Formula, System, Functional, Remark, Result
wurtzite GaN, "Ga monovacancy next to In at the Ga position, charge -1, spin 1, about Cs symmetry, nucleus: Ga with 4 N at 1.87 to 1.97 Å, 3.86 Å from the atom with the most spin", PBEsol on HSE06 geometries, -, C_Q(⁶⁹Ga) -24.1 MHz; local spin population from Voronoi analysis -0.001 electrons
β-Ga2O3, "O monovacancy next to Ca at the Ga position, charge +3, spin 1, on the Ga site with 4 O at a mean 1.84 Å and the O site with 3 Ga at a mean 1.91 Å, about C1 symmetry, nucleus: Ga with 4 O at 1.82 to 1.86 Å, 3.38 Å from the atom with the most spin", HSE06, "the sign means little, as η is near 1", C_Q(⁶⁹Ga) 17.4 MHz; η_Q 0.96